At the the study of doping limits (r2SCAN, against HSE06's band edges) level, zircon-type VLuO4 [I41/amd, #141] shows an E_pin(p-type) − E_VBM of 1.08 eV and an n-type pinning energy below the CBM of -0.85 eV.
At the r2SCAN+rVV10 level, InBiCs2S4 [P2/c, #13] shows a net magnetic moment μ of 0.00 μB per atom.
At the r2SCAN level, interstitial hydrogen (H_i) in B2 AlIr [Pm-3m, #221] shows a binding energy Eb of one inserted H atom of -1.67 eV, a ΔV on adding one H atom of 4.9 Å^3 and a net cell magnetic moment change ΔM for one added H atom of 0.00 Bohr magnetons.
At the r2SCAN level, Ti13Pt2N12(01-19) [P-3m1, #164] shows an electron work function of 3.07 eV.
At the r2SCAN+rVV10 level, Ba2Ge3Si [P-3m1] shows a Wulff-shape surface energy Σγ_hkl A_hkl/ΣA_hkl of 0.66 J m⁻², a fraction of the Wulff shape covered by the predominant {hkl} family of 35 %, a flatness of the Wulff construction of 1, a crystal elongation from the Wulff construction of 1.25, a Wulff crystal sphericity of 0.94 and an energy of formation for a particle 5 nanometres in size of -0.437 eV/atom.
At the r2SCAN level, Li13Nb16O32 [P-3m1] shows a G of 75 GPa and a Young's modulus of 187 GPa.
At the r2SCAN+rVV10 level, BeAs2O6 [C2/c, #15] shows a volume per atom of 12.9 Å³/atom.
According to r2SCAN+rVV10, TiSi6(BH4)4F24 [R3] has a net magnetic moment μ of 0.00 μB per atom.
According to r2SCAN, Cu12Ni5O [P-4m2, #115] has a volume per atom of 11.1 Å³/atom.
According to r2SCAN+U, a neutral vanadium monovacancy (v_V) in VCa3O4 [I4/mmm, #139] (V-rich) has an E_form of 0.66 eV.
At the r2SCAN level, Nb4Ag3S8 [P63mc, #186] shows a bulk elastic modulus of 88 GPa.
At the revTPSS level, orthorhombic Cu3Ge shows a volume per atom of 12.1 Å³/atom.
According to r2SCAN+rVV10, Ti2Ga2N [P-3m1] has a crystal density of 6.15 g/cc, an atomization energy per atom of 5.15 eV/atom and a Fermi-level density of states of 0.415 per eV per atom.
At the r2SCAN+rVV10 level, a neutral silver monovacancy (V_Ag) in AgK2P [Cmcm, #63] (Ag-rich) shows an E_form of 1.55 eV.
At the r2SCAN level, Fe3Mn2Sb4 [P42/m, #84] shows a volume per atom of 20.0 Å³/atom.
At the PBEsol level, Ti13Si4B22 [Pmmm, #47] shows a bulk elastic modulus of 236 GPa.
At the r2SCAN+rVV10 level, HfTh3O8 [Pm-3m, #221] shows an enthalpy of formation of -4.05 eV/atom.
At the r2SCAN+U level, WLa2O6 [P-62c, #190] shows a crystal density of 6.95 g/cc.
At the r2SCAN level, Ti8Ag2N9 [P-3m1, #164] shows a volume per atom of 10.6 Å³/atom.
According to r2SCAN, Mn4GeP(102) [Pnma, #62] has a surface energy per unit area of 1.52 J m⁻².
According to HSE06, In7MnAg8Te12Se3I [P1, #1] has a calculated energy gap of 1.16 eV.
At the r2SCAN+rVV10 level, TaLi3Te4 [P-43m, #215] shows a net magnetic moment μ of 0.00 μB per atom.
At the HSE06 level, TaAc3O7 [Cmcm, #63] shows a calculated Eg (direct) of 5.35 eV.
At the r2SCAN level, the (02-21) surface of SrAgTiTaO6 [R3] shows a surface energy per unit area of 1.09 J m⁻².